Simulation summary

compound & symmetry & case & theory & result \\
\hline
Al2ScYN4 & R3m & -2.4% (10-10) biaxial strain, out-of-plane dimension fixed & r2SCAN & mean distance to the nearest neighbour 2.125 Å; shortest distance from Al to its first shell of neighbours 2.060 Å; longest distance from Al to its first shell of neighbours 2.136 Å \\
Al3P2As & Imm2 & - & PET-OMat-S (machine-learned potential) & shear modulus (Hill average) 44.05 GPa; Young's modulus (Hill average) 111.0 GPa; Poisson's ratio (Hill average) 0.260; Vickers hardness (empirical estimate) 6.651 GPa; longitudinal speed of sound in a polycrystal 6.993 km/s; transverse speed of sound in a polycrystal 3.983 km/s \\
CoNiO2 & R-3m & - & MACE-MPA-0 (machine-learned potential) & volume 10.5 Å³ per atom \\
LuZrTi2P2 & I4mm & +1.5% biaxial strain in the (001) plane & LDA & density of states within about 0.2 eV of the Fermi level 0.753 states/eV per atom; energy relative to the unstrained cell 6.627 meV/atom; mean in-plane stress, positive in tension 4.329 GPa \\
Ni2SiO4 & Fd-3m & (110) in-plane biaxial strain of -1.6% & PBEsol+DMFT & largest lasting moment of a d shell in the paramagnet 1.874 μB; largest instantaneous moment of a d shell 1.907 μB \\
CO2 & P42/mnm & - & PBEsol+D3(BJ) & lowest optical phonon at the zone centre (negative if imaginary) 119.6 cm⁻¹ \\
MoNb3S8 & R3m & - & LDA & density of states within about 0.4 eV of the Fermi level 0.626 states/eV per atom \\
L21 AlNi2Ta & - & +1% (001) biaxial strain, out-of-plane dimension fixed & PET-MAD-S 1.6 (machine-learned potential) & energy relative to the unstrained cell 2.689 meV/atom; mean in-plane stress, positive in tension 3.275 GPa \\